With harmonic transition-state theory on rev-vdW-DF2, we obtain for the reaction HI* → H* + I* on Ru(0001) precovered with 1.9 (MeCp) per nm² (1.59 nm² cell) (remark: this method missed its lab check on clean surfaces' barriers; any barrier to entering the layer is left out) a log10 of the reactive sticking coefficient at 300 °C, neglecting site blocking by the layer of 0.0.